Computed values

Calculations on the etch step (*O)SnF3 + HF(g) → *OH + SnF4(g) (HF breaking the last Sn-O back bond; once the site has reacted with 2 HF; Sn in place of the reacting Si atom; the site also has a dative bond to *OH) on α-cristobalite SiO2(101) with 4.9 single silanols per nm² (1.63 nm² cell) with rev-vdW-DF2//r²SCAN+rVV10 (remark: not checked against measurements) yield an energy of adsorption before reaction (negative = favourable) of -0.61 eV, a net energy change from isolated reactants to isolated products of 0.81 eV, a reaction energy from separated reactants to separated products at the most favorable site found of 0.73 eV, a ΔE_rxn from isolated reactants to adsorbed products (before desorption) of -0.07 eV and a desorption energy E_des of the volatile product of 0.88 eV.